compound & symmetry & method & calculated energy band gap [eV] \\
\hline
HfSnO4 & I41md & r2SCAN & 2.71 \\